Relaxed structures from a DFT study of ClF3 adsorbed on bare In0.5Ga0.5As(110)

They can include metastable forms and reference structures, such as a clean host or a free molecule. Learned potentials proposed many of the starting structures, and made any amorphous part.

A slab (30 As, 1 Cl, 3 F, 15 Ga and 15 In atoms), relaxed in r2SCAN+rVV10 with the first 24 atoms held:
64
Lattice="10.1604 0 0 -0.0606 14.3474 0 0 0 30" pbc="T T F"
As 9.29 2.441 5
As 2.495 7.223 5.001
As 5.863 12.005 5.002
As 2.868 0.101 5.187
As 6.235 4.884 5.186
As 9.6 9.665 5.185
In 0.324 0.246 5.726
In 3.692 5.027 5.726
In 7.057 9.808 5.729
Ga 7.025 2.679 5.833
Ga 0.23 7.46 5.834
Ga 3.598 12.243 5.835
As 5.894 1.146 7.337
In 0.028 3.471 7.277
As 9.26 5.927 7.338
In 3.393 8.253 7.279
As 2.467 10.711 7.339
In 6.761 13.036 7.279
Ga 3.418 1.101 7.382
Ga 6.785 5.884 7.382
Ga -0.008 10.668 7.379
As 2.648 3.445 7.492
As 6.013 8.226 7.495
As 9.381 13.01 7.493
As 5.911 4.778 9.435
As 9.295 9.54 9.449
As 2.514 14.334 9.436
As 9.458 2.227 9.488
In 6.837 2.329 9.467
Ga 3.421 4.696 9.489
In 0.035 7.053 9.523
As 2.661 7.06 9.543
Ga 6.805 9.494 9.486
In 3.44 11.877 9.483
Ga 0.033 14.223 9.485
As 6.068 11.869 9.552
Ga 0.047 3.363 11.517
As 2.516 3.506 11.493
As 5.894 8.33 11.464
As 9.289 13.13 11.501
As 6.143 1.083 11.617
Ga 3.43 8.26 11.595
As 2.641 10.608 11.632
Ga 6.808 13.063 11.639
In 3.537 1.083 11.654
As 9.402 5.719 11.69
In 6.763 5.866 11.696
In 0.014 10.649 11.703
Ga 0.314 7.373 13.131
Ga 3.748 12.179 13.117
In 0.505 0.197 13.241
In 7.024 9.841 13.243
In 3.618 5.065 13.258
Ga 6.931 2.632 13.351
As 2.646 7.411 13.781
As 6.064 12.182 13.82
As 9.43 2.578 13.859
As 6.082 4.8 13.996
As 9.491 9.425 13.953
As 2.892 14.284 13.965
F 6.531 1.603 14.932
Cl 8.235 0.547 15.147
F 9.694 13.959 15.261
F 7.499 13.55 16.36

A slab (30 As, 1 Cl, 3 F, 15 Ga and 15 In atoms), relaxed in r2SCAN+rVV10 with the first 24 atoms held:
64
Lattice="10.1604 0 0 -0.0606 14.3474 0 0 0 30" pbc="T T F"
As 9.29 2.441 5
As 2.495 7.223 5.001
As 5.863 12.005 5.002
As 2.868 0.101 5.187
As 6.235 4.884 5.186
As 9.6 9.665 5.185
In 0.324 0.246 5.726
In 3.692 5.027 5.726
In 7.057 9.808 5.729
Ga 7.025 2.679 5.833
Ga 0.23 7.46 5.834
Ga 3.598 12.243 5.835
As 5.894 1.146 7.337
In 0.028 3.471 7.277
As 9.26 5.927 7.338
In 3.393 8.253 7.279
As 2.467 10.711 7.339
In 6.761 13.036 7.279
Ga 3.418 1.101 7.382
Ga 6.785 5.884 7.382
Ga -0.008 10.668 7.379
As 2.648 3.445 7.492
As 6.013 8.226 7.495
As 9.381 13.01 7.493
As 5.911 4.778 9.435
As 9.294 9.54 9.449
As 2.514 14.335 9.437
As 9.458 2.227 9.488
In 6.837 2.328 9.468
Ga 3.42 4.696 9.489
In 0.035 7.054 9.522
As 2.661 7.06 9.543
Ga 6.805 9.495 9.486
In 3.439 11.877 9.483
Ga 0.033 14.224 9.485
As 6.068 11.869 9.552
Ga 0.046 3.365 11.518
As 2.515 3.506 11.493
As 5.894 8.33 11.464
As 9.289 13.13 11.5
As 6.143 1.083 11.618
Ga 3.429 8.26 11.595
As 2.641 10.608 11.632
Ga 6.808 13.063 11.639
In 3.536 1.083 11.655
As 9.402 5.721 11.689
In 6.764 5.867 11.694
In 0.014 10.648 11.703
Ga 0.313 7.373 13.132
Ga 3.748 12.179 13.118
In 0.504 0.198 13.24
In 7.024 9.841 13.243
In 3.619 5.066 13.257
Ga 6.933 2.633 13.351
As 2.646 7.411 13.781
As 6.064 12.182 13.82
As 9.433 2.578 13.859
As 6.084 4.8 13.995
As 9.49 9.425 13.953
As 2.891 14.283 13.966
F 6.534 1.606 14.936
Cl 8.231 0.547 15.146
F 9.683 13.947 15.257
F 7.481 13.559 16.361

A slab (30 As, 1 Cl, 3 F, 15 Ga and 15 In atoms), relaxed in r2SCAN+rVV10 with the first 24 atoms held:
64
Lattice="10.1604 0 0 -0.0606 14.3474 0 0 0 30" pbc="T T F"
As 9.29 2.441 5
As 2.495 7.223 5.001
As 5.863 12.005 5.002
As 2.868 0.101 5.187
As 6.235 4.884 5.186
As 9.6 9.665 5.185
In 0.324 0.246 5.726
In 3.692 5.027 5.726
In 7.057 9.808 5.729
Ga 7.025 2.679 5.833
Ga 0.23 7.46 5.834
Ga 3.598 12.243 5.835
As 5.894 1.146 7.337
In 0.028 3.471 7.277
As 9.26 5.927 7.338
In 3.393 8.253 7.279
As 2.467 10.711 7.339
In 6.761 13.036 7.279
Ga 3.418 1.101 7.382
Ga 6.785 5.884 7.382
Ga -0.008 10.668 7.379
As 2.648 3.445 7.492
As 6.013 8.226 7.495
As 9.381 13.01 7.493
As 5.898 4.761 9.424
As 2.51 14.329 9.442
In 6.829 2.313 9.491
As 9.455 2.273 9.53
Ga 3.413 4.648 9.505
As 2.645 7.005 9.497
In 0.023 7.09 9.498
Ga 6.856 9.467 9.474
As 9.332 9.576 9.479
As 6.042 11.822 9.511
In 3.407 11.877 9.51
Ga 0.038 14.268 9.477
Ga 7.033 13.239 11.255
As 5.832 8.288 11.393
As 2.498 3.455 11.472
Ga 3.345 8.169 11.549
As 9.43 13.204 11.539
Ga 0.03 3.425 11.619
As 9.387 5.793 11.623
As 2.659 10.527 11.632
As 6.021 1.045 11.652
In 6.759 5.829 11.683
In 3.37 0.952 11.774
In -0.016 10.682 11.782
Ga 0.233 7.384 13.144
Ga 7.077 2.659 13.162
In 3.552 5.019 13.239
Cl 6.216 12.098 13.239
In 6.955 9.488 13.364
Ga 3.86 11.229 13.646
In 0.023 0.221 13.737
As 9.381 2.712 13.815
As 2.583 7.384 13.765
As 6.028 4.695 13.961
As 9.449 9.459 14.065
As 2.606 0.466 14.233
F 4.97 9.827 14.326
F 9.308 13.168 14.899
As 3.002 12.73 15.376
F 4.631 13.133 15.954

A slab (30 As, 1 Cl, 3 F, 15 Ga and 15 In atoms), relaxed in r2SCAN+rVV10 with the first 24 atoms held:
64
Lattice="10.1604 0 0 -0.0606 14.3474 0 0 0 30" pbc="T T F"
As 9.29 2.441 5
As 2.495 7.223 5.001
As 5.863 12.005 5.002
As 2.868 0.101 5.187
As 6.235 4.884 5.186
As 9.6 9.665 5.185
In 0.324 0.246 5.726
In 3.692 5.027 5.726
In 7.057 9.808 5.729
Ga 7.025 2.679 5.833
Ga 0.23 7.46 5.834
Ga 3.598 12.243 5.835
As 5.894 1.146 7.337
In 0.028 3.471 7.277
As 9.26 5.927 7.338
In 3.393 8.253 7.279
As 2.467 10.711 7.339
In 6.761 13.036 7.279
Ga 3.418 1.101 7.382
Ga 6.785 5.884 7.382
Ga -0.008 10.668 7.379
As 2.648 3.445 7.492
As 6.013 8.226 7.495
As 9.381 13.01 7.493
As 5.867 4.708 9.396
Ga 6.853 9.502 9.424
As 9.301 9.552 9.363
As 2.498 14.342 9.442
In 6.841 2.27 9.495
As 9.462 2.271 9.538
Ga 3.388 4.685 9.497
As 6.06 11.837 9.541
In 3.437 11.887 9.486
Ga 0.01 14.257 9.491
In 0.048 7.11 9.584
As 2.667 7.056 9.56
As 5.996 8.227 11.314
As 2.464 3.541 11.509
In 0.15 10.633 11.529
As 9.299 13.07 11.475
As 6.062 0.952 11.627
Ga 3.562 8.243 11.564
Ga 6.833 12.967 11.623
In 3.429 1.089 11.701
Ga 10.142 3.376 11.659
In 6.678 5.692 11.68
As 9.292 5.714 11.671
As 2.755 10.616 11.671
F 0.592 8.444 11.944
F 8.717 10.099 12.806
Ga 7.126 2.479 13.164
In 6.697 9.766 13.227
Ga 3.724 12.217 13.196
In 0.329 0.196 13.262
In 3.686 4.986 13.285
Ga 1.023 7.969 13.73
As 9.453 2.496 13.858
As 3.36 7.48 13.891
As 6.065 12.175 13.868
As 6.129 4.509 13.993
As 2.737 14.262 14
As 9.457 6.263 14.066
F 0.778 9.635 14.339
Cl 7.741 7.738 14.688

A slab (30 As, 15 Ga and 15 In atoms), relaxed in r2SCAN+rVV10 with the first 24 atoms held:
60
Lattice="10.1604 0 0 -0.0606 14.3474 0 0 0 26" pbc="T T F"
As 9.29 2.441 5
As 2.495 7.223 5.001
As 5.863 12.005 5.002
As 2.868 0.101 5.187
As 6.235 4.884 5.186
As 9.6 9.665 5.185
In 0.324 0.246 5.726
In 3.692 5.027 5.726
In 7.057 9.808 5.729
Ga 7.025 2.679 5.833
Ga 0.23 7.46 5.834
Ga 3.598 12.243 5.835
As 5.894 1.146 7.337
In 0.028 3.471 7.277
As 9.26 5.927 7.338
In 3.393 8.253 7.279
As 2.467 10.711 7.339
In 6.761 13.036 7.279
Ga 3.418 1.101 7.382
Ga 6.785 5.884 7.382
Ga -0.008 10.668 7.379
As 2.648 3.445 7.492
As 6.013 8.226 7.495
As 9.381 13.01 7.493
As 5.851 4.634 9.338
As 2.57 0.028 9.447
Ga 6.857 9.496 9.43
As 9.322 9.592 9.43
In 3.482 11.945 9.424
In 6.863 2.207 9.519
Ga 3.374 4.686 9.497
In 0.005 7.125 9.545
As 2.639 7.055 9.537
As 6.096 11.841 9.531
Ga 0.025 14.234 9.523
As 9.48 2.305 9.597
As 5.927 8.236 11.289
As 2.468 3.555 11.527
In 6.65 5.731 11.536
Ga 3.511 8.338 11.492
As 2.748 10.667 11.546
As 9.371 12.974 11.533
Ga 6.906 12.872 11.649
As 6.102 0.895 11.682
In 3.467 1.085 11.718
Ga -0.011 3.508 11.731
As 9.261 5.938 11.791
In 0.12 10.474 11.775
Ga 3.917 12.053 13.143
Ga 7.091 2.545 13.166
In 0.412 0.194 13.274
In 3.573 5.138 13.266
Ga 0.526 8.235 13.257
In 7.164 9.22 13.333
As 2.843 7.617 13.729
As 6.293 11.786 13.806
As 9.444 2.514 13.867
As 6.071 4.643 13.905
As 8.779 7.023 14.047
As 2.865 14.138 13.974
